When the (010) surface plane of AlLa$_{2}$Si (Amm2) (film thickness 6.7 Å) is calculated with DFT (PBEsol), the N(E) within ~0.2 eV of E$_{F}$ is 1.250 states/eV per atom. We ran DFT (PBEsol) on the (100) surface of Cd3Hg2S4Se (I-4m2) (8.3 Å film) and found that its IP is 5.59 eV.